Computed values

## a-HfO2 (6.7 OH/nm²), reaction C2H3O2* + H2O → AcOH + OH* at a full inhibitor layer of acetic acid (bound by AcOH + OH* → C2H3O2* + H2O; 6.7 per nm²), 1.19 nm² cell
HSE06-D3(BJ)//r²SCAN+rVV10 results
remark: r2SCAN+rVV10 missed its lab check on layers' densities and losses; one patch of a glass that a learned potential made
energy of the adsorbed products relative to the separated reactants: 0.29 eV
ΔE_rxn (separated reactants → separated products): 0.97 eV
energy cost of desorbing the volatile by-product: 0.68 eV